DFT results

[MACE-MPA-0 (machine-learned potential)] VGe3S8 (space group Immm) (remark: not the ground state; doubtful: the cell and its end members may not have kept one structure): formation energy referenced to the P42/mnm phases of VS2 and GeS2 = -2.822 meV per atom